Calculated properties

At the TASK level, V_O with added S near the a-HfO2/a-In3GaZn2O8 interface (0.1 Å into the a-HfO2 from interface 1) (remark: one site in one model; a metastable level in HSE06; the glass itself may hold the carrier; includes a wider rearrangement of the stack; the same calculation in HSE06 missed its lab check) shows a transition level above valence band of amorphous In3GaZn2O8 (+4/+3) of 0.54 eV, a transition level above valence band of amorphous In3GaZn2O8 (+3/+2) of 0.32 eV and a transition level above valence band of amorphous In3GaZn2O8 (+2/+1) of 1.46 eV.
According to TASK, an O vacancy decorated with NH near the interface of amorphous Al2O3 on amorphous In3GaZn2O8 (0.4 Å into the a-In3GaZn2O8 from interface 1) (remark: one site in one model; one charge is only metastable; the glass itself may hold the carrier; includes a wider rearrangement of the stack; the same calculation in HSE06 missed its lab check) has a transition level above valence band of amorphous In3GaZn2O8 (+4/+3) of -0.62 eV.